First-principles data

4H-SiC (space group P63mc), Be on Si's site next to S on C's site, 4H polytype, charge +1, spin 1/2, on the hexagonal site of Si and the quasi-cubic site of C, about C1 symmetry
functional: hybrid DFT (HSE06)
net spin on all the Be atoms: 0.07 electrons
net spin on all the C atoms: 0.87 electrons
net spin on all the S atoms: 0.03 electrons
net spin on all the Si atoms: 0.04 electrons